HSE06 + spin-orbit coupling gives the Si1−xGex (x = 0.53125)/Ge interface, coherently strained to (001)-oriented Si0.25Ge0.75 a conduction-band edge of Ge above that of Si0.46875Ge0.53125 of 0.261 eV, a valence-band edge of Si0.46875Ge0.53125 above that of Ge of -0.394 eV, a calculated band gap E_g of Si0.46875Ge0.53125 of 0.836 eV and a calculated band gap E_g of Ge of 0.704 eV.